PbMg$_2$H$_6$ (space group P$\bar{3}$1m, No. 162) by GGA-PBEsol -> electron effective mass 0.29 mₑ
Zn$_6$CdSe$_7$ (space group R3m, No. 160), +1.5% biaxial strain in the (0001) plane by GGA-PBEsol -> electron effective mass 0.08 mₑ